r2SCAN+D4 predicts that C18H15NO2 (P21, #4) (remark: doubtful: the cell isn't fully relaxed) has a computed band gap of 3.33 eV. r²SCAN gives Bi3SbS3 (P21/m) a volume of 31.5 Å³/atom. MACE-MPA-0 (machine-learned potential) predicts that Mo4GeC2As (P-6m2, #187) has a bulk modulus of 235 GPa. r²SCAN gives MoW4Nb2Ta (R-3m, #166) a computed band gap of 0.00 eV. HSE gives TlNiAlF6 (P312) (remark: doubtful: it includes the strain energy of another functional's geometry) a formation energy of -2.92 eV/atom. r2SCAN+D3(BJ) gives C12H12N2Te2 (P-1, #2) a lattice constant a of 6.691 Å, a lattice constant b of 7.504 Å, a lattice constant c of 7.664 Å, a density of 2.316 g/cm³, a mean distance to the nearest neighbour of 1.218 Å and a shortest distance from N to its first shell of neighbours of 1.334 Å. r2SCAN+D3(BJ) gives NbTaI6Br2 (C2, #5) (uniaxial strain ε = -0.75% along [010]) an electron effective mass of 1.44 m_e. r²SCAN gives CrAs2 (Pnnm, #58) (all spins aligned parallel) a largest spin moment on one atom of 1.982 μB. GGA-PBEsol predicts that HgMg3Se4 (Pmm2, #25) (lattice parameters set to Cd3HgSe4 values) has a computed smallest direct gap of 1.108 eV. HSE gives AlCrLa2O6 (P4/mmm, #123) (remark: not the ground state) a shear modulus (Hill average) of 134.3 GPa, a Young's modulus (Hill average) of 331.8 GPa, an elastic constant C11 of 390.0 GPa, an elastic constant C12 of 124.1 GPa, an elastic constant C13 of 114.1 GPa and an elastic constant C33 of 399.1 GPa. r²SCAN gives ZnCa2O3 (Immm, #71) a volume of 12.4 Å³/atom. MACE-MPA-0 (machine-learned potential) gives CdNiAu4 (P4/mmm, #123) a bulk modulus of 117 GPa. SCAN predicts that Co5IrMo2 (Amm2, #38) (strained +0.75% in shear between [010] and [100]) has a magnetic moment of 0.49 μB/atom. HSE06+D3(BJ) predicts that Sc2Ga2Se3Te3 (P2/m, #10) has a density of states within about 0.2 eV of the Fermi level of 0.124 states/eV per atom. r2SCAN+rVV10 gives C10HgMn2O10 (P-1) a lowest optical phonon at the zone centre (negative if imaginary) of 49.74 cm⁻¹. HISS gives AlAu5 (Pmmn, #59) (remark: doubtful) a density of states within about 0.4 eV of the Fermi level of 0.210 states/eV per atom. Measurements on Ru (P63/mmc) find a bulk modulus of 320.8 GPa (298 K, isothermal). MACE-MPA-0 (machine-learned potential) gives hexagonal close-packed Ru a bulk modulus of 355 GPa. SevenNet-l3i5 (machine-learned potential) predicts that SnTiSe4 (P-42c) has a volume of 32.0 Å³/atom. PBEsol+SOC gives Sc3UCo6Ge2 (P3m1) (+3% biaxial strain in the (0001) plane) a density of states within about 0.4 eV of the Fermi level of 1.042 states/eV per atom, an energy relative to the unstrained cell of 20.76 meV/atom and a mean in-plane stress, positive in tension of 7.664 GPa. CAM-B3LYP gives ZnHg2CdTe4 (I-4, #82) (biaxial ε∥ = +0.8%, (001) plane) a computed band gap of 2.90 eV. Experiment gives ZnTe (F-43m) at ambient pressure an electron mass of 0.12 m_e (weighted average over directions). GLLB-SC gives ZnTe (P6422, #181) (6 GPa) an electron effective mass of 0.23 m_e. SevenNet-0 (machine-learned potential) gives AlRu4Nb2Ti (R-3m, #166) (biaxial ε∥ = +2%, (0001) plane) an energy relative to the unstrained cell of 6.763 meV/atom and a mean in-plane stress, positive in tension of 3.464 GPa. MS-PBEl gives Al5Ir2Ta (I4/mmm, #139) a density of states within about 0.2 eV of the Fermi level of 0.150 states/eV per atom. GGA-PBEsol gives PdNb8 (Fmmm, #69) a density of states within about 0.2 eV of the Fermi level of 0.922 states/eV per atom, a shear modulus (Hill average) of 58.79 GPa, a Young's modulus (Hill average) of 159.9 GPa, a Poisson's ratio (Hill average) of 0.360, a longitudinal speed of sound in a polycrystal of 5.431 km/s and a transverse speed of sound in a polycrystal of 2.537 km/s.